Computed values

amorphous In-Zn-O with In:Zn = 5:1, O atom (bonded to 3 In; 3.07 Å from the defect) at an O vacancy holding one H (charge -1; as H on metal; the missing O was bonded to 4 In; nearest metals In at 2.0 Å, In at 2.2 Å, In at 2.3 Å, In at 2.4 Å and Zn at 3.3 Å) by LAK on r2SCAN geometries (remark: such values missed their lab check; a learned potential made the glass; it may ionize in a larger cell; metals trap two of the electrons, and in HSE06 such forms are almost never as stable as charge +1) → quadrupole coupling C_Q of ¹⁷O 4.37 MHz
amorphous In-Ga-Zn-O (In:Ga:Zn = 2:1:2), O atom (bonded to 1 Ga and 3 Zn; 3.21 Å from the defect) at interstitial H (charge +1; as a hydroxyl; nearest metals Ga at 2.4 Å, Zn at 2.4 Å, Ga at 2.9 Å, Zn at 3.0 Å and In at 3.3 Å) by HSE06 on r2SCAN geometries (remark: such values missed their lab check; a learned potential made the glass) → quadrupole coupling C_Q of ¹⁷O 4.07 MHz
amorphous Ga-Zn oxide (Ga:Zn = 1:5), O atom (bonded to 4 Zn; 3.29 Å from the defect) at interstitial H (charge +1; as a hydroxyl; nearest metals Zn at 2.6 Å, Zn at 2.6 Å, Zn at 2.7 Å, Zn at 3.1 Å and Ga at 3.4 Å) by HSE06 on r2SCAN geometries (remark: such values missed their lab check; a learned potential made the glass; includes a lasting rearrangement of the glass) → quadrupole coupling C_Q of ¹⁷O 1.19 MHz
amorphous In-Zn oxide (In:Zn = 1:5), O atom (bonded to 1 In and 2 Zn; 2.75 Å from the defect) at an O vacancy holding one H (charge +1; as H on metal; the missing O was bonded to 2 In and 2 Zn; nearest metals Zn at 2.0 Å, In at 2.2 Å, Zn at 2.3 Å, In at 2.4 Å and In at 2.8 Å) by DFT-r2SCAN (remark: such values missed their lab check; a learned potential made the glass) → quadrupole coupling C_Q of ¹⁷O 3.83 MHz, field-gradient asymmetry η 0.80
amorphous Ga-Zn-O with Ga:Zn = 1:1, O atom (bonded to 2 Ga and 1 Zn; 3.16 Å from the defect) at interstitial H (charge -1; as a hydroxyl; nearest metals Ga at 2.5 Å, Ga at 2.6 Å, Zn at 2.6 Å, Zn at 2.9 Å and Zn at 3.4 Å) by LAK on r2SCAN geometries (remark: such values missed their lab check; a learned potential made the glass; metals trap two of the electrons; includes a lasting rearrangement of the glass) → quadrupole coupling C_Q of ¹⁷O 3.92 MHz
amorphous In-Ga-Zn-O (In:Ga:Zn = 1:4:1), O atom (bonded to 3 Ga; 3.72 Å from the defect) at interstitial H (charge -1; as a hydroxyl; nearest metals Zn at 2.3 Å, Ga at 2.3 Å, In at 2.5 Å, Ga at 2.8 Å and Ga at 3.0 Å) by DFT-r2SCAN (remark: such values missed their lab check; a learned potential made the glass; metals trap two of the electrons, and in HSE06 such forms are almost never as stable as charge +1) → quadrupole coupling C_Q of ¹⁷O 4.10 MHz, field-gradient asymmetry η 0.53
amorphous In-Ga-O with In:Ga = 1:5, O atom (bonded to 1 In and 2 Ga; 2.47 Å from the defect) at an O vacancy (charge +2; the missing O was bonded to 1 In and 2 Ga; nearest metals In at 2.3 Å, Ga at 2.5 Å, Ga at 2.9 Å, Ga at 3.1 Å and Ga at 3.3 Å) by DFT-r2SCAN (remark: such values missed their lab check; a learned potential made the glass; includes a lasting rearrangement of the glass) → quadrupole coupling C_Q of ¹⁷O 6.32 MHz, field-gradient asymmetry η 0.44
amorphous Ga-Zn-O with Ga:Zn = 1:2, O atom (bonded to 1 Ga and 2 Zn; 2.54 Å from the defect) at an O vacancy (charge +2; the missing O was bonded to 1 Ga and 3 Zn; nearest metals Ga at 1.8 Å, Zn at 2.2 Å, Zn at 2.3 Å, Zn at 2.3 Å and Zn at 3.1 Å) by HSE06 on r2SCAN geometries (remark: such values missed their lab check; a learned potential made the glass) → quadrupole coupling C_Q of ¹⁷O 4.70 MHz
amorphous In-Ga-Zn oxide (In:Ga:Zn = 3:2:1), O atom (bonded to 1 In and 2 Ga; 3.08 Å from the defect) at an O vacancy holding two H (charge +2; as one H on metal and a hydroxyl; the missing O was bonded to 1 In, 1 Ga and 1 Zn; nearest metals Zn at 1.9 Å, Ga at 1.9 Å, In at 2.3 Å, Ga at 3.3 Å and In at 3.7 Å) by HSE06 on r2SCAN geometries (remark: such values missed their lab check; a learned potential made the glass) → quadrupole coupling C_Q of ¹⁷O 5.37 MHz
amorphous In-Ga-Zn oxide (In:Ga:Zn = 2:3:1), O atom (bonded to 1 In, 1 Ga and 1 Zn; 2.90 Å from the defect) at an O vacancy holding one H (charge -1; as H on metal; the missing O was bonded to 2 In, 1 Ga and 1 Zn; nearest metals In at 1.7 Å, Zn at 2.2 Å, Ga at 2.3 Å, In at 3.1 Å and Ga at 3.4 Å) by LAK on r2SCAN geometries (remark: such values missed their lab check; a learned potential made the glass; it may ionize in a larger cell; metals trap two of the electrons, and in HSE06 such forms are almost never as stable as charge +1) → quadrupole coupling C_Q of ¹⁷O 4.54 MHz
amorphous In-Ga-Zn oxide (In:Ga:Zn = 4:1:1), O atom (bonded to 2 In, 1 Ga and 1 Zn; 2.83 Å from the defect) at an O vacancy holding one H (charge +1; as H on metal; the missing O was bonded to 3 In; nearest metals In at 2.1 Å, In at 2.2 Å, In at 2.9 Å, In at 3.7 Å and In at 3.7 Å) by HSE06 on r2SCAN geometries (remark: such values missed their lab check; a learned potential made the glass) → quadrupole coupling C_Q of ¹⁷O 2.82 MHz
amorphous In-Zn-O with In:Zn = 1:2, O atom (bonded to 2 In and 2 Zn at 1.96 to 2.34 Å), defect-free, quenched sample 7 by LAK on r2SCAN geometries (remark: such values missed their lab check; a learned potential made the glass) → quadrupole coupling C_Q of ¹⁷O -1.16 MHz
amorphous In-Ga-Zn-O (In:Ga:Zn = 1:2:1), O atom (bonded to 1 In, 1 Ga and 2 Zn; to 1 Ga and 2 Zn without the defect; 3.66 Å from the defect) at interstitial H (charge -1; as a hydroxyl; nearest metals Zn at 2.5 Å, Zn at 2.5 Å, Ga at 2.6 Å, Ga at 2.6 Å and Ga at 2.9 Å) by HSE06 on r2SCAN geometries (remark: such values missed their lab check; a learned potential made the glass; metals trap two of the electrons, and in HSE06 such forms are almost never as stable as charge +1; includes a lasting rearrangement of the glass; the sign means little, as η is near 1) → quadrupole coupling C_Q of ¹⁷O 2.96 MHz
amorphous In-Zn oxide (In:Zn = 2:1), O atom (bonded to 1 In and 3 Zn at 1.93 to 2.27 Å), defect-free, quenched sample 8 by r2SCAN with semicore states (remark: such values missed their lab check; a learned potential made the glass; the sign means little, as η is near 1) → quadrupole coupling C_Q of ¹⁷O 1.93 MHz
amorphous In-Ga-Zn-O (In:Ga:Zn = 1:3:6), O atom (bonded to 1 In and 3 Zn; 3.81 Å from the defect) at interstitial H (charge -1; as a hydroxyl; nearest metals Zn at 2.6 Å, Zn at 2.6 Å, Zn at 2.6 Å, Ga at 2.7 Å and Zn at 2.7 Å) by LAK on r2SCAN geometries (remark: such values missed their lab check; a learned potential made the glass; metals trap two of the electrons, and in HSE06 such forms are almost never as stable as charge +1; includes a lasting rearrangement of the glass; the sign means little, as η is near 1) → quadrupole coupling C_Q of ¹⁷O -1.41 MHz
amorphous Ga-Zn-O with Ga:Zn = 2:1, O atom (bonded to 2 Ga and 1 Zn; 3.98 Å from the defect) at interstitial H (charge -1; as a hydroxyl; nearest metals Ga at 2.4 Å, Zn at 2.5 Å, Zn at 3.1 Å, Ga at 3.1 Å and Zn at 3.2 Å) by LAK on r2SCAN geometries (remark: such values missed their lab check; a learned potential made the glass; it may ionize in a larger cell; metals trap two of the electrons) → quadrupole coupling C_Q of ¹⁷O 4.70 MHz